Simulation summary

formula	space group	case	theory	result
Co2 La3 Sn7	Cmmm	119Sn Mössbauer spectrum	r2SCAN	average isomer shift relative to CaSnO3 or SnO2 2.05 mm/s
Cr1 S1 Se1	P21/m	-	r2SCAN+rVV10	S-site V_zz -2.91 ×10²¹ V/m²; η of the EFG at S 0.60; magnitude of C_Q(S) 4.89 MHz; frequency of the uppermost S NQR line 2.58 MHz